{"compound": "Heusler Cu2ZrAl", "space_group": "Fm-3m", "system": "r2SCAN structure", "method": "LAK", "average Fermi velocity [×10⁵ m/s]": 7.61}
{"compound": "InP3", "space_group": "No. 166", "system": "crystal structure from r2SCAN", "method": "LAK", "remark": "its Fermi surface is small, so slight doping could change this greatly", "average Fermi velocity [×10⁵ m/s]": 5.18}
{"compound": "TaRhGe", "space_group": "No. 62", "system": "r2SCAN-relaxed structure, b < a < c", "method": "LAK", "average Fermi velocity [×10⁵ m/s]": 2.98}
{"compound": "YB6", "space_group": "No. 221", "system": "crystal structure from r2SCAN", "method": "r2SCAN + SOC", "average Fermi velocity [×10⁵ m/s]": 10.8}